When an O vacancy near the interface of HfO2/SiO2 on Si(001) (model 2) (1.1 Å into the amorphous HfO2 from interface 3, the second interface of SiO2 with HfO2, at a site bonded to 2 Hf + 1 Si) is calculated with HISS (remark: one site in one model; includes a wider rearrangement of the stack; not converged with the cell's size; a lower structure may be missing; the same calculation in HSE06 missed its lab check), the defect level (+2/0) above EV of silicon is 0.85 eV.